Calculated properties

formula	symmetry	method	V/N [A^3/atom]
Cr4OS3Cl4	Pmm2	rev-vdW-DF2	19.0